1. amorphous InGaZnO4 (cooled at 270 K/ps), Zn atom (bonded to 4 O at 1.89 to 1.99 Å), defect-free, quenched sample 2: LAK on r2SCAN geometries (remark: such values missed their lab check; a learned potential made the glass) quadrupole coupling C_Q of ⁶⁷Zn 20.7 MHz